{"compound": "clean Si(100)-p(2×2) with buckled dimers", "system": "N atom (bonded to 2 C, and to Si of the surface) of intact adsorbed pyridine, coverage 0.85 per nm²", "method": "r2SCAN on r2SCAN+rVV10 geometries", "remark": "less sure, as electrons probably drifted into a level that the hole pulls down", "Bader charge on N in the core-hole state, including the charge of the hole [e]": -1.35, "core-hole-induced increase in the adsorbate's Bader electron count (overestimates CT)": 0.52}